First-principles data

| Compound | Space group | System | Theory | Result |
|---|---|---|---|---|
| Ba2Pd6Sn3Sr | #12 | - | HSE | density of states within about 0.4 eV of the Fermi level 0.470 states/eV per atom; energy of mixing from BaPd2Sn and SrPd2Sn in the R-3m structure 3.029 meV/atom |
| CrTiAs2 | P-3m1 | on the lattice of CrHfAs2 | optPBE-vdW | density of states within about 0.4 eV of the Fermi level 0.703 states/eV per atom; largest spin moment on one atom 2.846 μB |